Calculated properties

KAgO [P4/nmm] was studied in PBEsol, where its lowest optical phonon at the zone centre (negative if imaginary) equals -122.6 cm⁻¹.
Mg2AlNbO6 [R3] was studied in MACE-MPA-0 (machine-learned potential), where its lowest optical phonon at the zone centre (negative if imaginary) equals 202.5 cm⁻¹.
Within r2SCAN, BaSrScTaO6 [Cm] is found to have a lowest optical phonon at the zone centre (negative if imaginary) of 14.50 cm⁻¹, a mean electronic relative permittivity of 4.424 and a long-wavelength refractive index (mean over directions) of 2.103.
HfTiGe4 [Amm2] (+2.4% biaxial strain in the (001) plane) was studied in r2SCAN, where its lowest optical phonon at the zone centre (negative if imaginary) equals 85.58 cm⁻¹.
Within HSE06, ScTa3Ag4 [I4mm] is found to have a lowest optical phonon at the zone centre (negative if imaginary) of 70.43 cm⁻¹.
SrHfO3 (strontium hafnate) [R-3] ((0001)-plane biaxial strain: +2%) was studied in r2SCAN, where its lowest optical phonon at the zone centre (negative if imaginary) equals 113.4 cm⁻¹, its mean electronic relative permittivity equals 3.642, its long-wavelength refractive index (mean over directions) equals 1.908 and its birefringence (extraordinary less ordinary index) equals -0.110.
Within r2SCAN, InGa2AlSb4 [I-4] (+3% uniaxial strain along [110], other dimensions held) is found to have a lowest optical phonon at the zone centre (negative if imaginary) of 57.43 cm⁻¹.
Within PET-OMat-S (machine-learned potential), Ba2Ag [Amm2] is found to have a lowest optical phonon at the zone centre (negative if imaginary) of 43.97 cm⁻¹.
Ti2MoRu [P4/mmm] was studied in HSE03+SOC, where its lowest optical phonon at the zone centre (negative if imaginary) equals 155.4 cm⁻¹.
Within PET-OMat-S+D3(BJ) (machine-learned potential), Cd6SeS5 [P-62m] is found to have a lowest optical phonon at the zone centre (negative if imaginary) of 57.38 cm⁻¹.
A15 Ta3Pt was studied in r2SCAN, where its lowest optical phonon at the zone centre (negative if imaginary) equals 63.41 cm⁻¹.
Within r2SCAN, KAlSiO4 [I-4] (+2.4% biaxial strain in the (110) plane) is found to have a lowest optical phonon at the zone centre (negative if imaginary) of 63.02 cm⁻¹, a mean electronic relative permittivity of 2.239 and a long-wavelength refractive index (mean over directions) of 1.496. As measured, unstrained KAlSiO4 (kalsilite, P63) has a refractive index of 1.54 (at 589 nm, single listed value).